Calculated properties

## As3Fe2IrLi3 [Pmmn, orthorhombic], (001) surface plane
r2SCAN meta-GGA results
workfunction: 3.10 eV

## IrMnNiScY [P21/m, monoclinic]
r2SCAN meta-GGA results
atomic volume: 18.2 Å^3/atom

## Y2ZnRuO6 [P21/c]
r2SCAN meta-GGA results
maximum atomic magnetic moment μ_max: 1.12 Bohr magnetons
saturation magnetic polarisation Js: 0.00 T
energy gain of the FM state over the most stable alternative spin configuration: -4 meV per magnetic atom

## LaO2Zn [P-1, triclinic]
r2SCAN meta-GGA results
magnetic moment: 0.00 Bohr magnetons per atom

## CaSe [P63/mmc, hexagonal]
derived from diffusion Monte Carlo on cohesion (with LDA's fixed nodes) and from the RPA on formation and cohesion (on r2SCAN's orbitals) results
cohesive-energy deficit in the random-phase approximation (RPA): 0.32 eV atom⁻¹

## CdSnSr [P63mc, hexagonal], (10-11) surface plane
r2SCAN+rVV10 results
E_surf: 0.93 J/m2

## KNbO2 [P63/mmc, hexagonal]
G0W0@r2SCAN results
calculated minimum direct gap minus fundamental gap from G0W0, excluding exciton binding: 0.30 eV

## AlCa3Sb3 [Pnma, orthorhombic]
HSE06 hybrid DFT results
calculated minimum direct band gap: 0.75 eV
measured: band gap = 0.65 eV